DFT results

transition-state theory on optB88-vdW//r²SCAN+rVV10 (no better than guessing on published processes) gives the initial uptake of ZrCl4 after the inhibitor butanethiol (100 Pa; a full layer wherever it stays) on bare TiN(100) compared with a-Si3N4 terminated by 4.3 NH2 and 4.3 NH groups per nm² (precursor at 10 Pa) (remark: r2SCAN+rVV10 missed its lab check on sticking probabilities; first steps on ideal surfaces, not a film's selectivity; one patch of a glass that a learned potential made; the limits are for a further step that takes 1 s or no time; the slab has a lower form; this approach missed its lab check on selectivity; uptake on Si3N4 may be too high; uptake on TiN(100) is rough) a lower-bound log₁₀ uptake-rate ratio, TiN(100)/Si3N4, at 150 °C of -36.5, a lower-bound log₁₀ uptake-rate ratio, TiN(100)/Si3N4, at 250 °C of -30.3, a lower-bound log₁₀ uptake-rate ratio, TiN(100)/Si3N4, at 350 °C of -26.0, an upper bound on log10(r_TiN(100)/r_Si3N4) at 150 °C of -34.3, an upper bound on log10(r_TiN(100)/r_Si3N4) at 250 °C of -28.5 and an upper bound on log10(r_TiN(100)/r_Si3N4) at 350 °C of -24.6.